- CrIr4Ru (Amm2, orthorhombic): MACE-MPA-0 (machine-learned potential) Hill shear modulus 190.1 GPa, E_Hill 484.6 GPa, highest zone-center phonon frequency of the computed cell 263.8 1/cm, excess enthalpy over a mechanical mixture of Amm2 CrRu5 and Amm2 CrIr5 -48.30 meV atom⁻¹, Poisson's ratio from the Hill-averaged bulk and shear moduli 0.275, longitudinal wave velocity of the polycrystalline aggregate 5.787 km s⁻¹
- Si2Te (Cmcm): r2SCAN+rVV10 a 3.977 Å, unit cell dimension b 20.36 Å, length of lattice vector c 3.832 Å, density ρ 3.934 g/cm³, average nearest-neighbor distance 2.418 Å, average spacing between adjacent layers 10.18 Å
- HfTiPdCu (P4mm): MGGAC (remark: doubtful) ⟨vF⟩ 3.940 10⁵ m/s
- Ca3MgB16 (Pm, monoclinic): DFT (PBEsol) ΔEf -0.29 eV/atom
- ordered Ba0.5Sr0.5Au2 (100) (Immm, orthorhombic), thickness t = 4.7 Å: DFT (PBEsol) surface energy per unit area 0.72 J m⁻²
- Sc5Bi4Te (100) (I4/m, tetragonal), thickness t = 9.3 Å: DFT (PBEsol) density of states N(E) averaged over approximately EF ± 0.2 eV 0.403 states/eV per atom
- BaCu2In (11-20) (R-3m, rhombohedral), thickness t = 6.7 Å: HSE06 hybrid DFT calculated band gap Eg 0.00 eV
- rock-salt neodymium phosphide (001), thickness t = 8.7 Å: r2SCAN meta-GGA surface energy per unit area 0.74 J m⁻²
- Ba2CdBi2 (Cmc2_1, orthorhombic): DFT (PBEsol) Hill shear modulus 15.12 GPa, E_Hill 38.67 GPa, Poisson's ratio from the Hill-averaged bulk and shear moduli 0.278, longitudinal wave velocity of the polycrystalline aggregate 2.660 km s⁻¹, polycrystalline shear wave velocity 1.474 km s⁻¹, elastic Debye temperature θD 144.9 K
- BaMg2Zn2Ge2 (11-20) (R-3m, rhombohedral), thickness t = 11.2 Å: HSE06 hybrid DFT calculated band gap Eg 0.00 eV
- Ti3S (Cmcm, orthorhombic), S-site Cl (Cl_{S}), site fraction 1/6: HSE06 hybrid DFT ΔE_sub 2.70 eV
- IrRhZnAl (F-43m, cubic): optB88-vdW volume per atom 13.8 A^3/atom